Simulation summary

According to DFT-PBEsol, cubic K₂NaFeBr₆ in Fm-3m (remark: not the ground state; doubtful) has a CBM effective mass of 2.02 m₀.